DFT results

[HSE06 ΔSCF on r2SCAN+rVV10 geometries] bare amorphous InGaZnO4, surface Ga atom (bonded to 3 O; 1.3 Å below the adsorbate-free surface's top heavy atom) beside reacted AlMe2Cl (split into CH3AlCl (on O) and CH3 (on O)), coverage 0.86 per nm² (remark: its lab check passed, but had no case like this; one small patch, and a learned potential made the glass; other products may be lower): Ga 2p3/2 binding energy shift relative to the substrate peak = 0.41 eV
[r2SCAN+rVV10] model SiOCH: methylated a-SiO2, 2.8 Si-CH3 nm⁻², 1.4 OH nm⁻², reaction CF3COOH → O2CCF3* + H* (opening one of the surface's Si-O bonds), surface cell area 1.45 nm² (remark: this method missed its lab check on barriers; one patch of a glass that a learned potential made; the slab may have a lower form): ETS − EIS, with the adsorbed state as initial state (IS) = 1.61 eV, saddle-point energy relative to the isolated reactants = 0.77 eV
[RPBE//rev-vdW-DF2] Al/Sc-terminated Al3Sc(111) with adsorbed HN(CH3)2 (remark: the same calculation in rev-vdW-DF2 missed its lab check): adsorption energy E_ads (negative = bound) = -0.49 eV, formation energy relative to CH4(g), NH3(g) and H2(g) = 1.70 eV
[r2SCAN with HSE06 band edges] beta-silicon nitride (P6_3/m), Si-site Sc (Sc_{Si}), each chemical potential set to the energy per atom of the pure element (remark: not converged with the cell's size; not checked against measurements): formation energy (EF = Eg/2) = 0.06 eV, defect charge state q (EF at midgap) = -1 e
[harmonic transition-state theory on optB88-vdW//rev-vdW-DF2] *N2H4 → *NH2NH + *H over Ru(0001) (remark: the same calculation in rev-vdW-DF2 missed its lab check on barriers): base-10 logarithm of the forward reaction rate constant in s⁻¹ at 200 °C = 5.9, base-10 logarithm of the forward reaction rate constant in s⁻¹ at 300 °C = 7.2, base-10 logarithm of the forward reaction rate constant in s⁻¹ at 400 °C = 8.2, log₁₀(k_−1/s⁻¹), reverse step, per site with θ = 1 for each reacting adsorbate, T = 300 °C = 0.7, log10 of the fraction of gas-phase collisions with the surface that lead to reaction at 300 °C = 0.0
[r2SCAN+rVV10] clean TiN(100) with adsorbed C2H4, coverage 0.86 × 10¹⁴ cm⁻², molecular state (remark: this method missed its lab check): adsorption energy (negative if bound) = -0.54 eV
[PBEsol] Cl substituting for O in a stack of orthorhombic Hf0.5Zr0.5O2 sandwiched between TiN(111) electrodes, 1.6 angstrom from the electrode's outer atomic plane at interface no. 1, bonding partners 3 Ti and 1 Zr, 6.3×10¹³ per square centimetre (remark: one site in one model; the defect moves or rebonds away from this site; the oxide holds a little charge at the Fermi level; only its sign was checked against measurements): electron barrier shift (positive for an increase in effective work function) = -0.02 eV
[r2SCAN+rVV10] GaMe3 adsorbed on hydroxylated monoclinic HfO2(-111), with 2.3 terminal OH, 2.3 bridging OH and 2.3 H2O per nm², coverage 0.76 × 10¹⁴ cm⁻², molecular state (remark: a bond of the surface opens): E_def(surface) = 0.58 eV, distortion energy of the adsorbate, E_dist,ads = 0.31 eV, interaction energy (E_int) of the distorted fragments, adsorbate and surface = -1.99 eV, change in nonlocal dispersion energy on adsorption = -0.41 eV
[r2SCAN+rVV10] layered h-Al0.67Sc0.33N (constrained flat) doped with 4.17 cat.% Be and with O on 4.17% of the anion sites, zero stress, one Al30Sc16Be2N46O2 special quasirandom structure (SQS): effective coordination number of N = 4.5, average bond distance of N to its bonded neighbors = 1.999 angstrom, effective coordination number of O = 3.7, average bond distance of O to its bonded neighbors = 1.998 angstrom
[r²SCAN] [1-10]-axis Σ11 (113) symmetric tilt CSL boundary with boron solute atoms in body-centred cubic molybdenum, solute in interstitial positions, 1.01 per nm² of boundary area: nearest-neighbor B-Mo distance (shortest) = 2.20 angstrom, Bader charge of the B solute = -1.15 e, additional expansion perpendicular to the boundary plane vs. the clean boundary = 0.03 angstrom
[r2SCAN molecular dynamics] H/Si(100)-(2×1) (two H per dimer, one on each atom), recoil ejection of H from the surface, kick 25° from the outward normal at a random open azimuth to the H atom, which has 1 H-Si bond to the surface and is outermost, 1.18 nm² cell at 0 K, one trajectory after a recoil of 3.866 eV: spin moment inside the atomic spheres of the hydrogen at 2.46 fs = 0.00 Bohr magnetons, spin moment inside the atomic spheres of the hydrogen at 5.25 fs = 0.00 Bohr magnetons, spin moment inside the atomic spheres of the hydrogen at 10.78 fs = 0.34 Bohr magnetons, spin moment inside the atomic spheres of the hydrogen at 18.32 fs = 0.37 Bohr magnetons, spin moment inside the atomic spheres of the hydrogen at 27.14 fs = 0.38 Bohr magnetons
[CCSD(T)//PBE0-D3(BJ)] gas-phase reaction Ti(OEt)4 + SiH4 → TiH(OEt)3 + SiH3(OEt) (remark: not checked against measurements): heat of reaction at 298 K (ΔH, negative if exothermic) = 65.3 kJ mol⁻¹
[r2SCAN+rVV10//rev-vdW-DF2] the reaction CH3NCH* → CH3N* + CH* on Al-terminated Al3Ti(110) (remark: the same calculation in rev-vdW-DF2 missed its lab check): forward activation barrier from the adsorbed reactant = 0.53 eV
[HSE06-D3(BJ)//r2SCAN+rVV10] amorphous Al2O3 with 7.2 OH/nm², Mo(CO)6 adsorbed on a full inhibitor layer of 2,2,6,6-tetramethyl-3,5-heptanedione (enol) (bound by Hthd + OH* → C11H19O2* + H2O; 1.8 per nm²), surface cell area 1.11 nm² (remark: not checked against measurements; one patch of a glass that a learned potential made; the slab has a lower form): adsorption energy for molecular (undissociated) adsorption, negative if favorable = -0.43 eV
[r2SCAN on r2SCAN+rVV10 geometries] polar o-phase (Pca21) Hf0.5Zr0.5O2 (001) film with 2 layers of metal ions and vacuum on both sides, P ∥ c, alt. Hf/Zr planes, F⁻ ads. on (+) face, O swapped for F on (−) face, 1 each per 26 Å² (remark: not checked against measurements; it may have no barrier to the lower form; only metastable): surface energy σ (mean of both faces, relative to the crystal and free HF and H2O at 0 K) = 0.9 J m⁻², excess energy over the bulk monoclinic (P21/c) polymorph and free HF and H2O molecules at 0 K = 823.4 meV per cation, vacuum level of the positively polarized surface relative to the negatively polarized surface = 0.03 eV
[transition-state theory on optB88-vdW//r2SCAN+rVV10] amorphous Ta2O5 with 4.7 OH/nm², reaction C3H9OSi* + H2O → C3H10OSi + OH* at a full inhibitor layer of (dimethylamino)trimethylsilane (bound by SiMe3(NMe2) + H* → SiC3H9* + C2H7N; 3.9 per nm²), cell footprint 1.27 nm², gas pressure set to 10 Pa (remark: r2SCAN+rVV10 missed its lab check on layers' densities and losses; one patch of a glass that a learned potential made; the slab has a lower form): kB T² d ln k/dT for the reaction from the adsorbed state at 250 °C = 0.75 eV, decadic logarithm of the rate coefficient in s⁻¹ for reaction out of the adsorbed state at 250 °C = 6.1, log10(k_rev/s⁻¹) at 250 °C = 8.8, −kB d ln k_des/d(1/T) of the gaseous product at 250 °C = 1.04 eV, log10 of the desorption rate constant of the gaseous product in s⁻¹ at 250 °C = 9.6, log10 of the reactive sticking probability at 250 °C = -4.4